| crystal | system | functional | remark | result |
|---|---|---|---|---|
| otherwise H-covered Ge(110) | band of the bend of GeH bonded to three Ge (4 modes per cell) beside the reacting site before the step BH3(g) → BH2* + H* (at two bonded surface atoms (bare Ge and bare Ge)), 1.4 nm² cell | r2SCAN+rVV10 | not checked against measurements | absolute IR intensity A per cell (E-field perpendicular to the surface) 2.4 km/mol |
| Q³ α-cristobalite SiO2(101) surface (4.9 SiOH nm⁻²) | band of the rock of CH3 bonded to Si (mixed with the antisymmetric Si-C stretch of CH3 bonded to Si; the 3rd highest in wavenumber of 3 such; 2 modes per cell) at the reacting site before the step O-SiMe3* + Si2Cl6 → O-Si(SiCl3)Cl2* + SiMe3Cl (earlier: SiMe3(NMe2) binds at O-H and loses NMe2 as HNMe2; SiCl3 = trichlorosilyl), in-plane cell area of 1.6 nm² | DFT-PBEsol | not checked against measurements; less sure, as it couples to atoms that were held | absolute IR intensity A per cell (E-field perpendicular to the surface) 0.0 km/mol |
| (111) face of silicon with one OH grafted onto each outermost silicon atom | band of the bend of OH bonded to Si (mixed with the Si-O stretch of OH bonded to Si; motion of the slab's own bonds; 5 modes per cell) at the reacting site after the step O-H* + HfCl4 → O-HfCl3* + HCl, in-plane cell area of 1.2 nm² | DFT-PBEsol | not checked against measurements; an idealized termination; the product may have lower forms; rough, from few k-points | sum of the two in-plane components of the infrared intensity per cell 360 km/mol |
| β-Si3N4(0001) with OH and NH coverages of 6.0 and 6.0 nm⁻² | band of the bend of OH bonded to Si (3 modes per cell) at the reacting site before the step O-H* + HfCl4 → O-HfCl3* + HCl, in-plane cell area of 1.5 nm² | rev-vdW-DF2 | not checked against measurements | absolute IR intensity A per cell (E-field perpendicular to the surface) 76 km/mol |
| hydroxylated m-HfO2(-111) with 2.3 terminal and 2.3 bridging OH groups per nm² | band of the O-H stretch of OH bonded to two Hf (3 modes per cell) at the reacting site before the step O-H* + O-Hf(OH)3* → (O)2Hf(OH)2* + H2O (earlier: HfCl4 binds at O-H and loses Cl as HCl, then H2O replaces the grafted group's Cl with OH, releasing HCl (three times)), in-plane cell area of 1.3 nm² | DFT-PBEsol | not checked against measurements | absolute IR intensity A per cell (E-field perpendicular to the surface) 7.1 km/mol |
| Ru(0001) with no preadsorbed species | band of the scissor of CH2 bonded to C and three Ru (2 modes per cell) at the reacting site after the step ZnEt* → Zn* + Et* (earlier: ZnEt2 dissociates at its bond to Et), in-plane cell area of 1.0 nm² | DFT-PBEsol | not checked against measurements; the product may have lower forms | absolute IR intensity A per cell (E-field perpendicular to the surface) 0.1 km/mol |
| amorphous InGaZnO4 with 6.9 OH per nm² | band of the O-H stretch of OH bonded to Ga and In (one mode per cell) at the reacting site before the step O-H* + O-HfCl3* → (O)2HfCl2* + HCl (earlier: HfCl4 binds at O-H and loses Cl as HCl), 1.2 nm² cell | rev-vdW-DF2 | not checked against measurements; one small patch, and a learned potential made the glass | absolute IR intensity A per cell (E-field perpendicular to the surface) 19 km/mol |
| hydroxylated α-Al2O3(0001) slab bearing 15.3 bridging OH per square nanometer of surface | band of the O-H stretch of hydrogen-bonded OH bonded to two Al (one mode per cell) at the reacting site after the step Ru(dmbd)(CO)3 → Ru(dmbd)(CO)2* + CO (dmbd = 2,3-dimethylbutadiene), in-plane cell area of 1.4 nm² | r2SCAN+rVV10 | not checked against measurements; the product may have lower forms | absolute IR intensity A per cell (E-field perpendicular to the surface) 88 km/mol |